{"compound": "Tl(0001) coating on rhombohedral trifluoride-structured AlF3(11−20)", "method": "r2SCAN+rVV10", "spacing [Å]": 2.85}
{"compound": "Be3ZnTe4", "space_group": "I-42m", "method": "r²SCAN", "magnetic moment [μB per atom]": 0.00}
{"compound": "Y2Si", "space_group": "Cmcm", "method": "r²SCAN", "formation energy [eV per atom]": -0.62}
{"compound": "monolayer MoSe2 stacked on monolayer SiH", "method": "r2SCAN+rVV10 with HSE06 band edges", "electron barrier from the lower sheet into the upper [eV]": -1.17}
{"compound": "AlGaN (Al fraction 0.375)/AlN heterostructure on Al0.375Ga0.625N(0001)", "method": "HSE06 with spin–orbit coupling", "electron barrier from the first layer into the second [eV]": 0.951, "computed first layer's gap [eV]": 4.03, "computed second layer's gap [eV]": 5.29}
{"compound": "P42/mnm MgF2(100) on C2/m Al2O3(100)", "method": "r2SCAN+rVV10", "work of separation [J/m²]": 0.809, "shortest distance across [Å]": 1.86, "interface dipole [eV]": 1.03}
{"compound": "cubic PbSe(100)/cubic CaTe(100) heterojunction, coincidence cell 2", "method": "r2SCAN+rVV10 with HSE06 band edges", "valence offset (film less substrate) [eV]": 0.151, "conduction offset (film less substrate) [eV]": -1.56}
{"compound": "tetragonal Ta2Se(001) on top of cubic TiN(100)", "method": "r2SCAN+rVV10", "work of separation [J/m²]": 0.691, "shortest distance across [Å]": 3.08, "contact potential [eV]": 0.861}
{"compound": "CsCl-type NdZn(110) on top of tetragonal AgInS2(101)", "method": "r2SCAN+rVV10", "shortest distance across [Å]": 2.33, "interface dipole [eV]": -1.58}
{"compound": "Fm-3m BaF2(110) on I-42d CuGaSe2(110)", "method": "r2SCAN+rVV10", "work of separation [J/m²]": 0.442, "shortest distance across [Å]": 1.83, "interface dipole [eV]": -1.62}
{"compound": "P6/mmm ScB2(10-11) on P-4m2 AlInP2(100) [zincblende (110)], fit 2", "method": "r2SCAN+rVV10 with HSE06 band edges", "remark": "this method failed a lab check: a barrier's change between two metals on one substrate", "electron barrier [eV]": 0.829, "hole barrier [eV]": 1.36}
{"compound": "MoTe2 on PtSSe", "method": "r2SCAN+rVV10 with HSE06 band edges", "remark": "this method failed a lab check: barrier for holes", "hole barrier from the lower sheet into the upper [eV]": -0.861}